First-principles data

crystal & space group & functional & Debye characteristic temperature from elastic data [K] \\
\hline
Ac$_{2}$Cu$_{2}$O$_{5}$ & C2/m, no. 12 & DFT-PBEsol & 332.4 \\
Ba$_{3}$Sc$_{2}$Bi$_{4}$ & C2/m, no. 12 & DFT-PBEsol & 140.6 \\
In$_{2}$Ga$_{3}$N$_{3}$As$_{2}$ & Cm, no. 8 & PET-OMAD-S (machine-learned potential) & 361.6 \\
inverse Heusler Fe$_{2}$CoAl & - & DFT-PBEsol & 551.5 \\
YZrN$_{2}$ & R$\bar{3}$m, no. 166 & DFT-PBEsol & 681.1 \\
Pt$_{5}$In$_{2}$ & Cccm, no. 66 & DFT-PBEsol & 239.3 \\
Y$_{5}$SbBi$_{4}$ & Immm, no. 71 & DFT-PBEsol & 221.5 \\
FeBi$_{2}$SnO$_{6}$ & P2$_{1}$/c, no. 14 & DFT-PBEsol & 344.4 \\
Nb$_{8}$Pd & Fmmm, no. 69 & DFT-PBEsol & 333.4 \\
Nb2CSb & R-3m & DFT-PBEsol & 330.4 \\
W$_{2}$Co$_{2}$Cu$_{3}$Ni & Fmmm, no. 69 & DFT (r2SCAN) & 263.8 \\
ZrSeS & Imma, no. 74 & DFT (r2SCAN) & 280.8 \\
K2Sb2STe3 & P1 & PET-OMat-S (machine-learned potential) & 117.2 \\
Li$_{2}$Mg$_{2}$BiAs & P$\bar{4}$m2, no. 115 & DFT (r2SCAN) & 317.4 \\
Pt$_{3}$PdNi$_{2}$Si$_{6}$ & Pmm2, no. 25 & DFT (r2SCAN) & 384.5 \\
CaScCuSe3 & P21/m & DFT-PBEsol & 287.6 \\